{"formula": "the product complex of the gas-phase reaction WF6 + Si(NH2)3 → WF5 + SiF(NH2)3", "case": "doublet; second reactant: a molecular model of a K centre, which is a threefold Si with an unpaired electron; surface modeled: silicon nitride", "xc": "ωB97M-V//ωB97X-D3(BJ)", "remark": "not checked against measurements; strong spin-orbit coupling is left out", "ΔH_298 with respect to the isolated reactants [kJ mol⁻¹]": -353.4}
{"formula": "polar Pca2₁ ZrO2 with cation-site fractions of 3.12% Gd and 3.12% Ta", "case": "fully relaxed, single Zr30GdTaO64 SQS", "xc": "GGA-PBEsol", "εr^S (static, mean)": 26.7, "static dielectric constant for E ∥ a (long axis), clamped cell": 22.9, "static dielectric constant along b at fixed strain": 29.4, "static relative permittivity εr along the polar c-axis at constant strain": 27.7}
{"formula": "amorphous In-Zn mixed oxide with a molar In-to-Zn ratio of 2:1", "case": "O atom (bonded to 3 In; 3.55 Å from the defect) at an O vacancy holding one H (charge +1; as H on metal; the missing O was bonded to 3 In; nearest metals In at 1.8 Å, In at 2.1 Å, In at 3.5 Å, In at 3.6 Å and In at 3.6 Å)", "xc": "r²SCAN", "remark": "such values missed their lab check; a learned potential made the glass; includes a lasting rearrangement of the glass; the sign means little, as η is near 1", "¹⁷O quadrupolar coupling constant C_Q [MHz]": -4.71, "quadrupolar asymmetry parameter ηQ": 0.93}
{"formula": "V_O near the SiO2/Si(001) interface, model 2", "case": "1.4 Å into the Si from interface 1, total charge 0, reaction: Si-Si + H2 → Si-H + H-Si", "xc": "HISS + transition-state theory with a kT/h prefactor", "remark": "one path at one site in one model; may include a change elsewhere in the stack; the reactants have a lower arrangement; not checked against measurements", "log10 of the forward rate constant (s⁻¹) from the ZPE-corrected barrier at 125 °C": -16.4, "log10 of the forward rate constant (s⁻¹) from the ZPE-corrected barrier at 400 °C": -4.2}